Simulation summary

Within r2SCAN+rVV10, a free-standing (011) slab of nonpolar orthorhombic (Pbcn) Hf0.5Zr0.5O2 with 8 cation layers (indexed using lattice parameters 4.9, 5.7 and 5.2 Å, alternating planes of hafnium and zirconium, uptake of 2 H2O per 38 Å² cell on each face) (remark: not checked against measurements; it may have no barrier to the lower form; sensitive to the arrangement of H; only metastable; the k-mesh can miss a band edge) is found to have a bulk-referenced EA on the higher-vacuum-level side of the slab of 2.15 eV and an electron affinity from the bulk CBM at the surface with the lower vacuum level of 2.03 eV. B3-type GaN with cation-site occupancies of 16.7% Ca and 16.7% Sn (no applied stress, one SQS realization with cell contents Ga32Ca8Sn8N48) was studied in HSE06 on r2SCAN+rVV10 geometries (remark: not checked against measurements), where its relative energy with respect to the wurtzite phase equals 27.0 meV per formula unit. Within r2SCAN+rVV10, NH2/NH-terminated β-Si3N4(10-10) (4.5/4.5 per nm²) after swapping 3.0 NH2 per nm² for Cl (lateral cell area of 1.32 nm²) is found to have a mean net atomic charge (Bader) of added Cl with 1 Si neighbours of -0.80 e and a mean length of the Cl-Si bonds formed by added Cl with Si coordination number 1 of 2.070 Å. Within RPBE on rescaled rev-vdW-DF2 geometries, S adsorbed on Si/Ti-terminated TiSi(210) (axes b < c < a, 1.0 S atoms/nm², most stable site) (remark: the same calculation in rev-vdW-DF2 missed its lab check on pure metals) is found to have an adsorption energy of S relative to H2S(g) − H2(g) (negative = exothermic) of -1.57 eV.